DFT results

PBEsol run on ZrMnO3 (space group R3c, #161) finished: average volume per atom = 11.9 Å^3/atom
r2SCAN run on NbHf2C2N (space group Imm2, #44) finished: average volume per atom = 11.8 Å^3/atom
PET-OMat-S (machine-learned potential) run on CoNiV2Sb4 (space group P-3m1) finished: average volume per atom = 18.5 Å^3/atom
MACE-MPA-0 (machine-learned potential) run on Ti5WMn4 (space group P4/mmm), at 4 GPa finished: average volume per atom = 13.5 Å^3/atom
PET-OMat-S (machine-learned potential) run on Co6TiTa (space group Pmm2, #25), +2% (001) biaxial strain finished: average volume per atom = 12.1 Å^3/atom
optB88-vdW run on HfCu2P2 (space group P-3m1, #164), -1% (0001) biaxial strain finished: average volume per atom = 15.3 Å^3/atom
rVV10 run on C4H6N4O3Se2 (space group P-1, #2), -2.4% (100) biaxial strain finished: average volume per atom = 11.1 Å^3/atom
PBEsol run on Cu4SiGeTe6 (space group Cm, #8) finished: average volume per atom = 25.8 Å^3/atom
r2SCAN+SOC run on PtAuPd6 (space group P4/mmm, #123) finished: average volume per atom = 15.2 Å^3/atom
SevenNet-l3i5 (machine-learned potential) run on IrNdSb (space group I41md, #109) finished: average volume per atom = 25.0 Å^3/atom
EAM (force field) run on PdNi3 (space group Imm2, #44) finished: average volume per atom = 12.1 Å^3/atom
PBEsol run on Zn3Hg3Se4Te2 (space group P3m1, #156), +2% (0001) biaxial strain finished: average volume per atom = 28.0 Å^3/atom